Calculated properties

Formula & Space group & Method & Remark & Strongest Raman line above 50 cm⁻¹ [cm⁻¹] \\
\hline
Mg5Fe3H20 & I-4 & r²SCAN & with a line 76% as strong at 2103 cm⁻¹ & 2020 \\